compound	space group	theory	remark	average of the 4 shortest interatomic distances from the Ge site [Å]
monoclinic ordered Ge0.5Sn0.5O	P21/m, monoclinic	rev-vdW-DF2	-	2.082
monoclinic ordered Ge0.5625Si0.4375	Cm, monoclinic	DFT-r2SCAN	-	2.418
MgZnGe2O6	C2/c	DFT-r2SCAN	-	1.767
GeSi3O8	C2	DFT-PBEsol	-	1.742
monoclinic Ge3Zn5O8	Pm, monoclinic	DFT-PBE	-	2.268
tetragonal YGe2NbO8	I-4, tetragonal	DFT-PBEsol	doubtful	1.796
monoclinic ordered Ge0.5Si0.5O2	P21, monoclinic	DFT-PBEsol	doubtful	1.737
monoclinic Cs2GeSe3	C2/m, monoclinic	DFT-r2SCAN	-	2.376
monoclinic GeC3O8	C2, monoclinic	DFT-PBEsol	-	1.773
monoclinic germania	C2/c, monoclinic	DFT-PBEsol	-	1.746
monoclinic ordered Ge0.25Si0.75	P2/m, monoclinic	DFT-r2SCAN	-	2.406
monoclinic GeZrO4	P21/m, monoclinic	DFT-PBE	-	1.856